crystal  space group  case  functional  remark  result
Ti2WMoSe8  Imm2  Sb substituting for Se (site 3 of 4), 1 in 16  optB88-vdW  -  density of states within about 0.4 eV of the Fermi level 0.360 states/eV per atom
NiAs-type SnCu  P63/mmc  In substituting for Sn, 12.5% In  DFT-LDA  -  density of states within about 0.4 eV of the Fermi level 0.348 states/eV per atom
Nb₂VNi  Ama2  -  DFT (PBEsol)  -  density of states within about 0.4 eV of the Fermi level 1.234 states/eV per atom; shear modulus (Hill average) 85.92 GPa; Young's modulus (Hill average) 225.6 GPa; highest zone-centre vibration of the computed cell 299.1 cm⁻¹; energy of mixing from V3Ni and Nb3Ni in the Pm-3n structure 39.30 meV/atom; Poisson's ratio (Hill average) 0.313
Sn₅Ge₇  Cm  In at the Sn position (InSn) (site 2 of 5), 1 in 10  DFT-LDA  -  density of states within about 0.4 eV of the Fermi level 0.154 states/eV per atom
HfTaPd₆  P6₃/mmc  neutral interstitial C atom (Cᵢ), 32-atom cell  r2SCAN meta-GGA  -  density of states within about 0.4 eV of the Fermi level 0.329 states/eV per atom
TaNbCo₈Al₂  P3m1  neutral Co-site vacancy (VCo) (site 2 of 4), 36-atom cell  r2SCAN meta-GGA  -  density of states within about 0.4 eV of the Fermi level 0.951 states/eV per atom; spin polarisation near the Fermi level -31.44 %; net spin moment of the cell 35.49 μB; largest spin moment on one atom 1.844 μB
MgLa₃Pt₂AuIn₂  Amm2  -  HSE06 hybrid DFT  -  density of states within about 0.4 eV of the Fermi level 0.523 states/eV per atom
Fe₅GaAl₂  I4/mmm  -  BEEF-vdW  -  density of states within about 0.4 eV of the Fermi level 1.028 states/eV per atom; spin polarisation near the Fermi level -31.14 %; largest spin moment on one atom 2.220 μB
1T-niobium(IV) telluride  P3̄m1  Bi at the Nb position (BiNb), 25% Bi  rMS-RPBEl  -  density of states within about 0.4 eV of the Fermi level 0.576 states/eV per atom
TiSnS₄  C2/m  -  rev-vdW-DF2  -  density of states within about 0.4 eV of the Fermi level 0.253 states/eV per atom
NbMo3S4Se4  P-6m2  neutral Se vacancy (next to 3 Mo), 36-atom cell  HSE06+D3(BJ)  -  density of states within about 0.4 eV of the Fermi level 0.193 states/eV per atom
Ca₆RhPt  P3̄1c  neutral Rh-site vacancy (VRh), 32-atom cell  r2SCAN meta-GGA  -  density of states within about 0.4 eV of the Fermi level 0.594 states/eV per atom
HgGeSe  P3m1  -  HSE06 hybrid DFT  -  density of states within about 0.4 eV of the Fermi level 0.186 states/eV per atom
MnPd₁₄Ga  P4/mmm  -  r2SCAN+rVV10  -  density of states within about 0.4 eV of the Fermi level 1.049 states/eV per atom; spin polarisation near the Fermi level -11.89 %; largest spin moment on one atom 4.269 μB
IrPtCo₆Ni₂  Pm  -  r2SCAN meta-GGA  -  density of states within about 0.4 eV of the Fermi level 0.951 states/eV per atom; spin polarisation near the Fermi level -64.94 %; shear modulus (Hill average) 109.5 GPa; Young's modulus (Hill average) 283.5 GPa; largest spin moment on one atom 2.046 μB; energy of mixing from IrCo3Ni and PtCo3Ni in the R3m structure 5.185 meV/atom
Y₅AgCu₂  I4/mcm  -  r2SCAN+D3(BJ)  -  density of states within about 0.4 eV of the Fermi level 1.088 states/eV per atom
TiMo₃Se₈  Pmm2  neutral Ti antisite on the Mo site (TiMo) (site 3 of 3), 48-atom cell  HSE06 hybrid DFT  -  density of states within about 0.4 eV of the Fermi level 0.281 states/eV per atom
Si2CGe  Pm  neutral Si vacancy (site 3 of 8), 32-atom cell  DFT (PBEsol)  doubtful: it relaxed to a cell whose proportions differ from the given one's by over 8%  density of states within about 0.4 eV of the Fermi level 0.187 states/eV per atom
Mn5NiS8  I-4m2  -  r2SCAN meta-GGA  -  density of states within about 0.4 eV of the Fermi level 0.536 states/eV per atom; spin polarisation near the Fermi level 34.65 %; largest spin moment on one atom 3.702 μB
Ru₃Sn₂S₂  R3̄m  -  r2SCAN meta-GGA  -  density of states within about 0.4 eV of the Fermi level 0.935 states/eV per atom
Mg2La3Ag  C2/m  -  TASK  -  density of states within about 0.4 eV of the Fermi level 0.791 states/eV per atom
filled β-Mn-type Mo₃Pd₂N  -  S at the N position (SN), 1 in 4  HSE06 hybrid DFT  -  density of states within about 0.4 eV of the Fermi level 0.396 states/eV per atom
Sr2PtZn7  P-4m2  neutral Xe interstitial, 30-atom cell  TASK  -  density of states within about 0.4 eV of the Fermi level 0.374 states/eV per atom
2H-NbS2  P63/mmc  Mg substituting for Nb, 1 in 8  HSE06 hybrid DFT  doubtful: a missing or small moment may come from starting with too little spin, or none  density of states within about 0.4 eV of the Fermi level 0.445 states/eV per atom